{"formula": "formation of [Zn(NH3)5]²⁺ from [Zn(NH3)4]²⁺ and NH3 in water", "xc": "r²SCAN-D4/SMD//B3LYP-D4 with no outer waters", "remark": "the same calculation in ωB97M-V/SMD missed its lab check; the method's mean absolute error on like measurements is 8.8 log units", "log10 of the binding constant at 25 °C": -0.7}
{"formula": "ligand substitution [Cu(H2O)6]²⁺ + H2PO4⁻ ⇄ [Cu(H2PO4)(H2O)5]⁺ + H2O in aqueous medium", "case": "ligand, in any protonation state: phosphate", "xc": "PBE0-D3(BJ)/SMD//B3LYP-D4 with no outer waters", "remark": "the same calculation in ωB97M-V/SMD missed its lab check; the method's mean absolute error on like measurements is 8.8 log units", "log10 of the binding constant at 25 °C": 7.0}
{"formula": "ligand exchange reaction [Pt(H2O)4]²⁺ + C3H4N2 → [Pt(C3H4N2)(H2O)3]²⁺ + H2O in water", "case": "ligand, in any protonation state: imidazole", "xc": "ωB97M-V/SMD//B3LYP-D4 with 12 explicit outer waters plus a DLPNO-CCSD(T) correction found without them", "remark": "the same calculation in ωB97M-V/SMD missed its lab check; the method's mean absolute error on like measurements is 2.3 log units", "log10 of the binding constant at 25 °C": 12.5}
{"formula": "ligand substitution [Cu(H2O)6]²⁺ + CH3O3S⁻ ⇄ [Cu(CH3O3S)(H2O)5]⁺ + H2O in aqueous medium", "case": "ligand, in any protonation state: methanesulfonate", "xc": "PBE0-D3(BJ)/SMD//B3LYP-D4 with 12 explicit outer waters", "remark": "the same calculation in ωB97M-V/SMD missed its lab check; the method's mean absolute error on like measurements is 2.2 log units", "log10 of the binding constant at 25 °C": 3.4}
{"formula": "the aqueous equilibrium [Cd(H2O)7]²⁺ + NO3⁻ ⇌ [Cd(NO3)(H2O)5]⁺ + 2 H2O", "case": "ligand, in any protonation state: nitrate", "xc": "r²SCAN-D4/SMD//B3LYP-D4 with 12 explicit outer waters", "remark": "the same calculation in ωB97M-V/SMD missed its lab check; the method's mean absolute error on like measurements is 1.9 log units", "log10 of the binding constant at 25 °C": 2.4}
{"formula": "conversion of [Sn(NH3)3(H2O)2]²⁺ to [Sn(NH3)4]²⁺ in water with uptake of one NH3 and loss of 2 H2O", "xc": "LC-ωPBE-D3(BJ)/SMD//B3LYP-D4 with no outer waters", "remark": "the same calculation in ωB97M-V/SMD missed its lab check; the method's mean absolute error on like measurements is 8.8 log units", "log10 of the binding constant at 25 °C": 3.6}
{"formula": "aqueous equilibrium [GeF3]⁻ + F⁻ ⇌ [GeF4]²⁻", "xc": "ωB97M-V/SMD//B3LYP-D4 with 12 explicit outer waters", "remark": "this method missed its lab check; the method's mean absolute error on like measurements is 1.8 log units", "log10 of the binding constant at 25 °C": -5.0, "standard Gibbs energy of reaction at 25 °C [kJ/mol]": 28.3}
{"formula": "formation of [InBr(H2O)5]²⁺ from [In(H2O)6]³⁺ and Br⁻ in aqueous solution with release of H2O", "xc": "PBE0-D3(BJ)/SMD//B3LYP-D4 with no outer waters", "remark": "the same calculation in ωB97M-V/SMD missed its lab check; the method's mean absolute error on like measurements is 8.8 log units", "log10 of the binding constant at 25 °C": 12.4}
{"formula": "aqueous-phase complex formation equilibrium [In(H2O)6]³⁺ + C3H3N2⁻ ⇄ [In(C3H4N2)(OH)(H2O)4]²⁺ + H2O", "case": "ligand, in any protonation state: pyrazole", "xc": "ωB97M-V/SMD//B3LYP-D4 with 12 explicit outer waters", "remark": "this method missed its lab check; the method's mean absolute error on like measurements is 1.8 log units; a structure keeps a stray imaginary mode", "log10 of the binding constant at 25 °C": 14.4, "standard Gibbs energy of reaction at 25 °C [kJ/mol]": -82.4}
{"formula": "CH4N2O binding to [Ga(H2O)6]³⁺ in water (giving [Ga(CH4N2O)(H2O)5]³⁺ + H2O)", "case": "ligand, in any protonation state: urea", "xc": "ωB97M-V/SMD//B3LYP-D4 with 12 explicit outer waters", "remark": "this method missed its lab check; the method's mean absolute error on like measurements is 1.8 log units", "log10 of the binding constant at 25 °C": -0.7, "standard Gibbs energy of reaction at 25 °C [kJ/mol]": 4.2}
{"formula": "conversion of [Ni(H2O)6]²⁺ to [Ni(C2H6O2)(H2O)4]²⁺ in water with uptake of one C2H6O2 and loss of 2 H2O", "case": "ligand, in any protonation state: ethylene glycol", "xc": "PBE0-D3(BJ)/SMD//B3LYP-D4 with no outer waters", "remark": "the same calculation in ωB97M-V/SMD missed its lab check; the method's mean absolute error on like measurements is 8.8 log units", "log10 of the binding constant at 25 °C": 0.9}
{"formula": "NH2OH binding to [In(H2O)6]³⁺ in water (giving [In(NH2OH)(H2O)5]³⁺ + H2O)", "case": "ligand, in any protonation state: hydroxylamine", "xc": "ωB97M-V/SMD//B3LYP-D4 with no outer waters", "remark": "this method missed its lab check; the method's mean absolute error on like measurements is 8.1 log units", "log10 of the binding constant at 25 °C": 3.3, "standard Gibbs energy of reaction at 25 °C [kJ/mol]": -19.1}
{"formula": "solution-phase equilibrium C5H7O2⁻ + [Pt(H2O)4]²⁺ ⇌ [Pt(C5H7O2)(H2O)2]⁺ + 2 H2O (solvent: water)", "case": "ligand, in any protonation state: acetylacetonate", "xc": "LC-ωPBE-D3(BJ)/SMD//B3LYP-D4 with no outer waters", "remark": "the same calculation in ωB97M-V/SMD missed its lab check; the method's mean absolute error on like measurements is 8.8 log units", "log10 of the binding constant at 25 °C": 29.0}
{"formula": "aqueous complex formation ([Pt(H2O)4]^2+ + C3H2O4^2- = [Pt(C3H2O4)(H2O)2] + 2 H2O)", "case": "ligand, in any protonation state: malonate", "xc": "ωB97M-V/SMD//B3LYP-D4 with no outer waters", "remark": "this method missed its lab check; the method's mean absolute error on like measurements is 8.1 log units; a structure keeps a stray imaginary mode", "log10 of the binding constant at 25 °C": 25.9, "standard Gibbs energy of reaction at 25 °C [kJ/mol]": -147.8}
{"formula": "Cl⁻ coordination to aqueous [PtCl4(H2O)2] forming [PtCl5(H2O)]⁻ with loss of H2O", "xc": "ωB97M-V/SMD//B3LYP-D4 with 12 explicit outer waters", "remark": "this method missed its lab check; the method's mean absolute error on like measurements is 1.8 log units", "log10 of the binding constant at 25 °C": 1.8, "standard Gibbs energy of reaction at 25 °C [kJ/mol]": -10.1}
{"formula": "the aqueous equilibrium [Ru(H2O)6]³⁺ + C10H12N2O8⁴⁻ ⇌ [Ru(C10H12N2O8)(H2O)]⁻ + 5 H2O", "case": "ligand, in any protonation state: ethylenediaminetetraacetate", "xc": "LC-ωPBE-D3(BJ)/SMD//B3LYP-D4 with no outer waters", "remark": "the same calculation in ωB97M-V/SMD missed its lab check; the method's mean absolute error on like measurements is 8.8 log units", "log10 of the binding constant at 25 °C": 77.7}